First-principles data

amorphous 2:1:3 indium-gallium-zinc oxide, O atom (neighbours Zn at 1.95 Å (which has 4 O), Zn at 2.02 Å (4 O), In at 2.14 Å (5 O), In at 2.35 Å (5 O)), defect-free, quenched sample 2, 1 eV broadening, energy scale calibrated to ZnO's measured peak by r²SCAN with a full core hole (remark: such values missed their lab check; a learned potential made the glass) => O K-edge onset energy (σ = 0.25 Mb) 532.02 eV, O K-edge absorption centroid position in the 528–548 eV window 538.18 eV, X-ray absorption peak energy Ep (O K edge, 1st of 2 peaks) 533.7 eV, energy position of oxygen K-edge XANES peak 2 of 2 540.6 eV
tetragonal (P42/nmc) phase of ZrO2 with cation-site Y on 6.25% of cation sites and anion-site Cl on 3.12% of anion sites, stress-free, one quasi-random Zr30Y2O62Cl2 cell by LDA (remark: not checked against measurements) => shortest lattice parameter of the pseudocubic cell 5.085 Å, middle pseudocubic lattice parameter 5.104 Å, length of the longest pseudocubic cell edge 5.179 Å
SiC (silicon carbide) (F-43m), substitutional Ti on the Si site at the Si-core 30° Shockley partial, Burgers vector 1/6⟨112⟩, line along ⟨110⟩, glide plane (111), core structure: glide set, with its core atoms paired along the line, one defect per 12.3 Å of line by r²SCAN (remark: this method missed its lab check in Si) => Eb to the dislocation (Eb > 0 attractive), EF − E_VBM = 0.49 eV 0.68 eV, Eb to the dislocation (Eb > 0 attractive), EF − E_VBM = 1.72 eV 0.64 eV
Q³ α-cristobalite SiO2(101) surface (4.9 SiOH nm⁻²), band of the Si-O stretch of OH bonded to Hf and Si (one mode per cell) at the reacting site before the step O-Hf(OMe)3* → O-HfH(OMe)2* + H2C=O (earlier: Hf(OMe)4 monomer binds at O-H and loses OMe as MeOH), 1.6 nm² cell by rev-vdW-DF2 (remark: such values missed their lab check in r2SCAN+rVV10) => harmonic normal-mode frequency 821 cm^-1